Computed values

elemental silicon-I, oxygen interstitial paired with a platinum substitutional, charge +1, spin 1/2, about Cs symmetry, nucleus: Pt with 4 Si at 2.33 to 2.37 Å, part of the defect and with the most spin by r2SCAN on HSE06 geometries (remark: transition-metal guests' couplings missed their lab check; probably depends on the cell's size; the orbital term is left out, and may be large; in a test radical the isotropic part was over 25% off the all-electron value) → axial ¹⁹⁵Pt hyperfine coupling b (A∥ = a + 2b) 168 MHz
β-trisilicon tetranitride (space group P6_3/m), platinum-on-silicon substitution, charge -3, spin 1/2, about C1 symmetry, nucleus: Pt with 4 N at 2.00 to 2.28 Å and 1 Si at 2.30 Å, part of the defect and with the most spin by DD-PBE0 on HSE06 geometries (remark: transition-metal guests' couplings missed their lab check; the orbital term is left out, and may be large) → axial ¹⁹⁵Pt hyperfine coupling b (A∥ = a + 2b) 258 MHz
wurtzite zinc(II) oxide, platinum-on-zinc substitution, charge +1, spin 1/2, about Cs symmetry, nucleus: Pt with 5 O at 2.03 to 2.21 Å, part of the defect and with the most spin by r2SCAN on HSE06 geometries (remark: transition-metal guests' couplings missed their lab check; the orbital term is left out, and may be large; in a test radical the isotropic part was over 25% off the all-electron value) → axial ¹⁹⁵Pt hyperfine coupling b (A∥ = a + 2b) 197 MHz